Computed values

[r2SCAN+rVV10] monoclinic C8H5NiS5 in P21, under an applied pressure of 1.5 GPa: calculated bandgap = 0.26 eV
[HSE12s] trigonal Ta3Mn5Co3Zn in P3m1: calculated bandgap = 0.00 eV
[r²SCAN] rhombohedral MgSc2O in R-3m: calculated bandgap = 0.00 eV
[LAK] monoclinic Y2ScAlN4 in C2/m: calculated bandgap = 0.92 eV
[PBEsol+DMFT] NiCoAl2 in P4/mmm: calculated bandgap = 0.00 eV
[SCAN] rhombohedral Ti2ZnN in R-3m, under uniaxial strain of +2.4% in the [1-100] direction: calculated bandgap = 0.00 eV
[LDA] Pb2Zn2STe3 in R3m: calculated bandgap = 0.15 eV
[r2SCAN0] rhombohedral PbGeS2O8 in R-3m, same cell size and shape as BaGeS2O8: calculated bandgap = 5.23 eV
[HISS+SOC] hexagonal AuPb in P63/mmc: calculated bandgap = 0.00 eV
[vdW-DF2] RhCo6Pt in P-6m2: calculated bandgap = 0.00 eV
[MN12-SX] tetragonal C2HgN2 in I-42d, under an applied pressure of 6 GPa: calculated bandgap = 5.78 eV
[PBEsol+SOC] hexagonal Ti2PtAl3 in P63/mmc, biaxially strained by +2% in the (0001) plane: calculated bandgap = 0.00 eV